First-principles data

Ba8NBi4F (C2/m)
functional: PET-MAD-S 1.6 (machine-learned potential)
volume: 38.5 Å³ per atom

Pd2V9Er3 (Immm)
functional: DFT-PBE
lattice constant a: 4.437 Å
lattice constant b: 8.974 Å
lattice constant c: 12.34 Å

α-arsenic
functional: DFT-PBEsol
density: 5.965 g/cm³
mean distance to the nearest neighbour: 2.537 Å
lattice constant a: 3.788 Å
lattice constant c: 10.07 Å
mean distance from the As site to its 3 nearest neighbours: 2.537 Å
expt.: density 5.73 g/cm³ (gray arsenic (α)), a = 3.76, c = 10.548 Å (trigonal)

AlLa2ScO6 (R3)
functional: DFT-PBEsol
volume: 13.2 Å³ per atom

InBP2 (R3m), +1% biaxial strain in the (0001) plane
functional: PBE+D3
volume: 18.5 Å³ per atom

V6PN2 (P-31m), P-31m order with 67% unlike pairs
functional: DFT (LDA)
density of states within about 0.4 eV of the Fermi level: 0.730 states/eV per atom
energy relative to the P312 order: -20.00 meV/atom

wurtzite aluminum nitride (P63mc), +1% uniaxial strain along [11-20]
functional: MEAM (force field)
energy relative to the unstrained cell: 0.553 meV/atom
uniaxial stress, positive in tension: 1.502 GPa

Al3PAsSb (P3m1), at 6 GPa
functional: DFT-PBE
lattice constant a: 4.002 Å
lattice constant c: 9.859 Å
density: 3.747 g/cm³
mean distance to the nearest neighbour: 2.409 Å
shortest distance from P to its first shell of neighbours: 2.338 Å
longest distance from P to its first shell of neighbours: 2.404 Å